formula & functional & remark & Bi_Rh–V_Rh pair migration barrier [eV] \\
\hline
Bi diffusion in bulk fcc Rh & DFT-PBEsol & the same calculation in r2SCAN missed its lab check & 2.11 \\